compound, symmetry, functional, calculated band gap [eV]
orthorhombic CoO5RaY2, "Immm, #71", HSE06 hybrid DFT, 3.5
monoclinic Cl5Cs2In3, "C2/m, #12", HSE06 hybrid DFT, 2.0